Computed values

With r²SCAN, we obtain for Al4GeSe2 (R-3m) a density of 3.28 g/cm³, an energy above competing phases of 136 meV/atom and a cohesive energy of 3.71 eV/atom.